Computed values

* O5SiSr3 [P4/ncc], (112) slab: DFT-r2SCAN surface formation energy 1.22 J/m2
* As2Ba3O8 [R-3m]: DFT-r2SCAN calculated Eg 5.17 eV